| formula | system | functional | remark | result |
|---|---|---|---|---|
| pristine C54-TiSi2(001) | reaction [C6H5N]H* + Hf(NMe2)4 → [C6H5N]Hf(NMe2)3* + HNMe2 (Hf(NMe2)4 = tetrakis(dimethylamido)hafnium) at a full inhibitor layer of aniline (bound by aniline → C6H6N* + H*; 4.5 per nm²), less one molecule per cell,, supercell area of 1.57 nm² | optB88-vdW//r2SCAN+rVV10 | not checked against measurements; other bonds change too; the slab has a lower form | TS energy relative to separated reactants 0.70 eV; energy change of reaction from isolated reactants to adsorbed products 0.66 eV; overall reaction energy, separated reactants to separated products 0.96 eV |
| native cobalt oxide, modelled as wurtzite CoO(0001) with 5.7 bridging OH/nm² | reaction O-H* + Hf(NMe2)4 → O-Hf(NMe2)3* + HNMe2 (Hf(NMe2)4 = tetrakis(dimethylamido)hafnium) at a full inhibitor layer of butanethiol (bound by BuSH + OH* → C4H9S* + H2O; 5.7 per nm²), less one molecule per cell,, supercell area of 1.40 nm² | optB88-vdW//r2SCAN+rVV10 | not checked against measurements; from a constrained structure, not a true saddle; this method nearly closes the oxide's gap | TS energy relative to separated reactants 2.93 eV; E_a from the adsorbed state 3.70 eV |
| bare Co(0001) slab | reaction C6H6N* + H2 → aniline + H* at a full inhibitor layer of aniline (bound by aniline → C6H6N* + ½ H2; 2.0 per nm²), supercell area of 1.47 nm² | optB88-vdW//r2SCAN+rVV10 | r2SCAN+rVV10 missed its lab check on layers' densities and losses | TS energy relative to separated reactants 0.39 eV; largest local barrier along the path, from an on-path minimum 0.42 eV; energy change of reaction from isolated reactants to adsorbed products -0.72 eV; overall reaction energy, separated reactants to separated products 0.47 eV; energy cost of desorbing the volatile by-product 1.19 eV |
| amorphous Al2O3 with 7.2 OH/nm² | reaction O-[C4H12NSi]* + AlMe3 → O-AlMe2* + [C4H12NSi]Me (AlMe3 = trimethylaluminium) at a full inhibitor layer of bis(dimethylamino)dimethylsilane (bound by SiMe2(NMe2)2 + H* → SiC4H12N* + C2H7N; 1.8 per nm²), supercell area of 1.11 nm² | ωB97M-V//r2SCAN+rVV10 | not checked against measurements; from a constrained structure, not a true saddle; one patch of a glass that a learned potential made; the slab has a lower form | TS energy relative to separated reactants 0.22 eV; E_a from the adsorbed state 1.90 eV |
| amorphous HfO2 with 6.7 OH/nm² | reaction O-H* + HfCp(NMe2)3 → O-Hf(C5H5)(NMe2)2* + HNMe2 (HfCp(NMe2)3 = (cyclopentadienyl)tris(dimethylamido)hafnium) at a full inhibitor layer of 1,3-dimethylimidazol-2-ylidene (bound by IMe + H* → C5H9N2*; 0.8 per nm²), supercell area of 1.19 nm² | optB88-vdW//r2SCAN+rVV10 | not checked against measurements; one patch of a glass that a learned potential made; the top may be a constrained point on the way into the layer | TS energy relative to separated reactants -1.06 eV; change in transition-state energy on inhibition, inhibited minus uninhibited, most favourable site on each surface 0.68 eV |
| bare Cu(111) slab | reaction [C5H7O2]* + AlMe2(OiPr) → Me* + [C5H7O2]AlMe(OiPr)* (AlMe2(OiPr) = isopropoxodimethylaluminium) at a full inhibitor layer of acetylacetone (enol) (bound by Hacac → C5H7O2* + ½ H2; 2.7 per nm²), supercell area of 1.48 nm² | optB88-vdW//r2SCAN+rVV10 | not checked against measurements; from a constrained structure, not a true saddle | TS energy relative to separated reactants -1.33 eV; E_a from the adsorbed state 0.07 eV |
| amorphous SiO2 with 4.1 OH/nm² | reaction [C2H3O2]* + WCl5 → Cl* + [C2H3O2]WCl4 at a full inhibitor layer of acetic acid (bound by AcOH + OH* → C2H3O2* + H2O; 3.4 per nm²), less one molecule per cell,, supercell area of 1.45 nm² | rev-vdW-DF2//r2SCAN+rVV10 | not checked against measurements; an unconfirmed saddle; one patch of a glass that a learned potential made; the slab has a lower form | TS energy relative to separated reactants 0.61 eV; E_a from the adsorbed state 1.70 eV |
| amorphous Si3N4 with 4.3 NH2 and 4.3 NH per nm² | reaction Mo(CO)6 → MoC6O6(NH2)* (in which the surface's Si-N bond parts, with what it took from the surface in brackets) at a full inhibitor layer of 2,2,6,6-tetramethyl-3,5-heptanedione (enol) (bound by Hthd + NH2* → C11H19O2* + NH3; 1.7 per nm²), 1.16 nm² cell | ωB97M-V//r2SCAN+rVV10 | not checked against measurements; from a constrained structure, not a true saddle; its edge-sharing tetrahedra may be unusually reactive; one patch of a glass that a learned potential made; the slab has a lower form | TS energy relative to separated reactants 4.25 eV; E_a from the adsorbed state 4.75 eV; change in transition-state energy on inhibition, inhibited minus uninhibited, most favourable site on each surface 3.08 eV |
| bare W(110) slab | reaction Mo(cht)(CO)3 → C10H7MoO3* + H* (by C-H scission; Mo(cht)(CO)3 = tricarbonyl(cycloheptatriene)molybdenum) at a full inhibitor layer of aniline (bound by aniline → C6H6N* + ½ H2; 2.0 per nm²), less one molecule per cell,, supercell area of 1.48 nm² | optB88-vdW//r2SCAN+rVV10 | not checked against measurements | TS energy relative to separated reactants -4.54 eV; E_a from the adsorbed state 0.29 eV; change in transition-state energy on inhibition, inhibited minus uninhibited, most favourable site on each surface 0.18 eV; energy change of reaction from isolated reactants to adsorbed products -5.52 eV |
| bare TiN(100) | reaction [C5H7O2]* + Ru(EtCp)2 → EtCp* + [C5H7O2]Ru(EtCp)* (Ru(EtCp)2 = bis(ethylcyclopentadienyl)ruthenium) at a full inhibitor layer of acetylacetone (enol) (bound by Hacac → C5H7O2* + ½ H2; 3.4 per nm²), less one molecule per cell,, 1.78 nm² cell | r2SCAN+rVV10 | not checked against measurements; a structure isn't fully relaxed; from a constrained structure, not a true saddle | TS energy relative to separated reactants 4.07 eV |
| amorphous Ta2O5 with 4.7 OH/nm² | reaction O-[C5H13O2Si]* + Ru(EtCp)2 → O-Ru(EtCp)* + [C5H13O2Si]EtCp (Ru(EtCp)2 = bis(ethylcyclopentadienyl)ruthenium) at a full inhibitor layer of trimethoxy(propyl)silane (bound by Si(nPr)(OMe)3 + H* → SiC5H13O2* + CH4O; 1.6 per nm²), less one molecule per cell,, supercell area of 1.27 nm² | HSE06-D3(BJ)//r2SCAN+rVV10 | not checked against measurements; from a constrained structure, not a true saddle; one patch of a glass that a learned potential made; the slab has a lower form | TS energy relative to separated reactants 4.68 eV; E_a from the adsorbed state 5.96 eV |
| bare Ru(0001) slab | reaction Hf(NO3)4 → HfN4O12* (with its ring open) at a full inhibitor layer of acetylacetone (enol) (bound by Hacac → C5H7O2* + ½ H2; 2.5 per nm²), supercell area of 1.57 nm² | optB88-vdW//r2SCAN+rVV10 | not checked against measurements; from a constrained structure, not a true saddle; the inhibitors move aside, over an unknown barrier; the top may be a constrained point on the way into the layer | TS energy relative to separated reactants -0.38 eV |
| H-free amorphous silicon oxycarbide with 9 at.% C (Si42C10O64 model) | reaction Si-O + H2 → Si-H + H-O of one molecule with one Si-O bond, single site chosen for low product energy, bond length: 1.68 Å, attacked Si coordination: 3 O + 1 C, leaving O coordination: 2 Si, bond angle at that O: 125° | PBE0-D3(BJ) on r2SCAN+rVV10 geometries | barely checked against measurements; the glass is a bond-switching model; probably about 0.2 eV too low, to judge by coupled cluster on molecules | E(TS) − E(free molecule) − E(empty glass) 1.38 eV; E_a (from the molecule's lowest state next to the bond) 1.53 eV |
| amorphous SiBCN (hydrogen content 8 at.%, cell composition Si28B24N54C8H10) | reaction Si-C + H2 → Si-H + H-C of one molecule with one Si-C bond, lowest of all such bonds tested | PBE0-D3(BJ) on r2SCAN+rVV10 geometries | barely checked against measurements; the glass is a bond-switching model; this glass's gap and easiest reactions may be those of defects; probably about 0.2 eV too low, to judge by coupled cluster on molecules; the attacked bond doesn't fully break | E(TS) − E(free molecule) − E(empty glass) 0.79 eV |
| amorphous SiOCN (hydrogen content 11 at.%, cell composition Si40O40N18C10H14) | reaction Si-O + H2O → Si-OH + H-O of one molecule with one Si-O bond, mean value for 3 representative bonds | PBE0-D3(BJ) on r2SCAN+rVV10 geometries | barely checked against measurements; the glass is a bond-switching model; probably about 0.2 eV too low, to judge by coupled cluster on molecules; at some sites the attacked bond doesn't fully break | E(TS) − E(free molecule) − E(empty glass) 1.53 eV; E_a (from the molecule's lowest state next to the bond) 2.12 eV |
| bare Mo(110) slab | reaction [C4H10N]* + MoCl5 → Cl* + [C4H10N]MoCl4 at a full inhibitor layer of butylamine (bound by BuNH2 → C4H10N* + ½ H2; 5.9 per nm²), supercell area of 1.54 nm² | rev-vdW-DF2//r2SCAN+rVV10 | not checked against measurements; the top may be a constrained point on the way into the layer | TS energy relative to separated reactants 1.26 eV |
| amorphous GeO2 | reaction Ge-O + H2 → Ge-H + H-O of one molecule with one Ge-O bond, at one 1.76 Å bond picked as typical, with the attacked Ge bonded to 4 O, and the leaving O to 2 Ge at an angle of 126° to the bond | r2SCAN on r2SCAN+rVV10 geometries | barely checked against measurements; a learned potential made the glass; probably about 0.2 eV too low, to judge by coupled cluster on molecules; reducing the cations instead may be far more favourable | E(TS) − E(free molecule) − E(empty glass) 2.11 eV; E_a (from the molecule's lowest state next to the bond) 2.10 eV |
| Ru(0001) surface covered by disordered RuO2 with 3.8 OH/nm² (Ru native-oxide model) | reaction MoCl5 → MoCl4* + Cl* at a full inhibitor layer of bis(dimethylamino)dimethylsilane (bound by SiMe2(NMe2)2 + H* → SiC4H12N* + C2H7N; 1.9 per nm²), supercell area of 1.57 nm² | optB88-vdW//r2SCAN+rVV10 | not checked against measurements; from a constrained structure, not a true saddle; its electronic state is in doubt; one patch of a glass that a learned potential made; other bonds change too | TS energy relative to separated reactants -1.44 eV; change in transition-state energy on inhibition, inhibited minus uninhibited, most favourable site on each surface 0.55 eV |
| a-La2Si2O7 | reaction La-O + H2O → La-OH + H-O of one molecule with one La-O bond, local geometry of one bond selected for a low transition state: length 2.16 Å, La–O–La angles involving it 127° and 138°, 6 O nearest neighbours at the attacked La, 3 La at the leaving O | rev-vdW-DF2 on r2SCAN+rVV10 geometries | barely checked against measurements; a learned potential made the glass; probably about 0.2 eV too low, to judge by coupled cluster on molecules; the search is unsure in glasses with a metal; the attacked bond doesn't fully break; a higher saddle may lie on the way | E(TS) − E(free molecule) − E(empty glass) -0.60 eV |